Calculated properties

## intermetallic MgMnSn in No. 129
GGA-PBEsol results
formation energy per atom: -0.02 eV/atom

## intermetallic CuSnBi in No. 216
PET-OMAD-S (machine-learned potential) results
formation energy per atom: 0.07 eV/atom

## intermetallic CrMo4 in No. 166
PET-OMat-S (machine-learned potential) results
formation energy per atom: 0.06 eV/atom

## barium calcium silver sulfide BaCaAg4S4 in No. 12
GGA-PBEsol results
formation energy per atom: -0.89 eV/atom

## Rb3Cr3TeS5 in No. 8
r²SCAN results
formation energy per atom: -1.12 eV/atom

## intermetallic MoRu7 in No. 187
HSE06 results
formation energy per atom: 0.03 eV/atom

## KRb3Sr4Bi2As2 in No. 44
r²SCAN results
formation energy per atom: -0.91 eV/atom

## barium strontium copper phosphide BaSrCu2P2 in No. 164
PBEsol+D3(BJ) results
formation energy per atom: -0.83 eV/atom

## hafnium tungsten sulfide HfW4S10 in No. 12
r2SCAN+rVV10 results
formation energy per atom: -0.98 eV/atom

## intermetallic Hf3Ta3Sn2 in No. 155
r2SCAN+D3(BJ)+SOC results
formation energy per atom: -0.13 eV/atom

## intermetallic CaCu in No. 166
MS1 results
remark: doubtful: it includes the strain energy of another functional's geometry
formation energy per atom: -0.10 eV/atom

## Ti2NbIn in Fm-3m
r²SCAN results
formation energy per atom: -0.16 eV/atom

## intermetallic BaCa in No. 166
HSE06 results
remark: doubtful: it includes the strain energy of another functional's geometry
formation energy per atom: 0.06 eV/atom

## intermetallic MnMoAl in No. 129
r²SCAN results
formation energy per atom: 0.04 eV/atom

## CaLaRhNi in Amm2
HSE06 results
formation energy per atom: -0.46 eV/atom

## CoGeN2 in No. 194
MACE-MPA-0 (machine-learned potential) results
remark: doubtful: it relaxed to a cell whose proportions differ from the given one's by over 8%
formation energy per atom: 0.47 eV/atom